Simulation summary

crystal, space group, functional, vib. free energy (50 K) [meV/atom], vib. free energy (100 K) [meV/atom], vib. free energy (200 K) [meV/atom], vib. free energy (298 K) [meV/atom], vib. free energy (600 K) [meV/atom], vib. free energy (1000 K) [meV/atom]
L12 Rh3Ta, -, DFT-r2SCAN, 31, 28, 10, -18, -148, -381
MnNiSe2, No. 164, DFT-r2SCAN, 26, 22, 2, -30, -172, -420
BiO3Rh, No. 161, DFT-r2SCAN, 58, 56, 45, 26, -70, -254
Ta2V2C3, C2/m, DFT-r2SCAN, 75, 73, 65, 50, -30, -191